Formula, System, Method, Remark, Mean length of the stretching bonds [Å]
alpha-cristobalite SiO2 (101) surface carrying 4.9 × 10¹⁴ single silanols/cm², "band of the C-C stretch of CH3 bonded to C (mixed with the rock of CH3 bonded to C; the 2nd highest in wavenumber of 3 such; one mode per cell) at the reacting site after the step O-H* + Mo(NtBu)2(NMe2)2 → O-Mo(NtBu)2(NMe2)* + HNMe2, 1.6 nm² supercell", rev-vdW-DF2, the product may have lower forms, 1.539
"NH2/NH-terminated β-Si3N4(0001) (6.0 NH2 nm⁻², 6.0 NH nm⁻²)", "band of the N-H stretch of weakly hydrogen-bonded NH bonded to two Si (3 modes per cell) at the reacting site before the step N-H* + HfCl4 → N-HfCl3* + HCl, 1.5 nm² supercell", DFT-PBEsol, -, 1.040
bare Ru(0001), "band of the symmetric Ru-F stretch of F bonded to three Ru (one mode per cell) at the reacting site after the step WF6 → WF5* + F*, 1.0 nm² cell", DFT-PBEsol, the product may have lower forms, 2.233
amorphous InGaZnO4 with 6.9 OH per nm², "band of the N-H stretch of hydrogen-bonded NH bonded to C and Si (one mode per cell) at the reacting site before the step O-SiH2(NHtBu)* + H2O → O-SiH2(OH)* + tBuNH2 (earlier: SiH2(NHtBu)2 binds at O-H and loses NHtBu as tBuNH2), 1.2 nm² cell", DFT-PBEsol, "one small patch, and a learned potential made the glass", 1.038
amorphous HfO2 with a surface OH density of 6.7 nm⁻², "band of the O-H stretch of OH bonded to Hf (one mode per cell) at the reacting site before the step O-H* + MoO2Cl2 → O-MoO2Cl* + HCl, 1.2 nm² supercell", rev-vdW-DF2, "one small patch, and a learned potential made the glass", 0.969
bare Mo(110), "band of the symmetric C-H stretch of CH3 bonded to three Mo (one mode per cell) at the reacting site before the step Me* → CH2* + H* (earlier: Me is adsorbed alone), 1.1 nm² cell", DFT-PBEsol, -, 1.137
"Si(111), with one OH on each top Si atom", "band of the Si-O stretch of OH bonded to Si (5 modes per cell) at the reacting site before the step O-H* + MoO2Cl2 → O-MoO2Cl* + HCl, 1.2 nm² cell", DFT-PBEsol, an idealized termination, 1.680
"TiN(111) capped by a complete O layer occupying the sites the next N layer would take, one O in three bearing H", "band of the O-H stretch of OH bonded to three Ti (3 modes per cell) at the reacting site before the step O-H* + MoO2Cl2 → O-MoO2Cl* + HCl, 0.9 nm² supercell", rev-vdW-DF2, an idealized termination, 0.974